DFT results

With HSE, we obtain for HgSnAs2 [#25] (remark: doubtful: it includes the strain energy of another functional's geometry) a ΔE relative to the I-42d configuration of 22.94 meV per atom.
Calculations on lithium gallium sulfide [#31] with PET-OMat-S (machine-learned potential) yield a ΔE relative to the I-42d configuration of 89.86 meV per atom.
With r²SCAN, we obtain for ordered AlP0.5Sb0.5 [#40] a ΔE relative to the I-42d configuration of 28.46 meV per atom.